{"formula": "tetragonal Ag2InMg3Sr2", "sg": "I4mm, no. 107", "xc": "DFT (r2SCAN)", "remark": "doubtful: it includes the strain energy of another functional's geometry", "alloy formation enthalpy from the P4/mmm parent compounds SrMg2Ag and SrIn2Ag [meV atom⁻¹]": -13.22}